Computed values

Task: estimate the HSE06 on r2SCAN+rVV10 geometries result for Li-Hf co-doped wurtzite AlN with 2.08% Li and 4.17% Hf on the cation sites (stress-free, single Al45Hf2LiN48 special quasirandom structure, collective polarization reversal through the hexagonal-BN-like intermediate) (remark: not checked against measurements).
Answer: polarization switching barrier 178.8 meV per formula unit

Task: estimate the rev-vdW-DF2 result for an ordered monolayer of the thiol C6HF5S (R-SH → RS* + H*, R = pentafluorophenyl, H* on a surface anion) on uncoated rutile-phase SnO2(110) (remark: not checked against measurements; sensitive to the slab's thickness; a small difference, which magnifies errors).
Answer: reaction energy ΔE_r per molecule inserted into the monolayer (from 1.86 to 2.33 molecules/nm², negative if downhill) -1.6 eV and reaction energy ΔE_r per molecule inserted into the monolayer (from 2.33 to 3.11 molecules/nm², negative if downhill) -1.4 eV

Task: estimate the HSE06 at r2SCAN's lattice result for the H_i–W_Hf center in monoclinic HfO2 (P2_1/c, monoclinic) (q = 0, point group C1).
Answer: d(H–W) at the defect 1.645 Å

Task: estimate the HSE06 on r2SCAN geometries result for an O atom (bonded to 2 In and 2 Ga; 2.49 Å from the defect) at an O vacancy (charge 0; the missing O was bonded to 4 Ga; nearest metals Ga at 1.5 Å, Ga at 2.0 Å, Ga at 2.3 Å, Ga at 2.4 Å and Ga at 3.3 Å) in a-In-Ga-O (cation ratio In:Ga = 1:5) (remark: such values missed their lab check; a learned potential made the glass).
Answer: ¹⁷O quadrupole coupling C_Q (eQV_zz/h) -3.32 MHz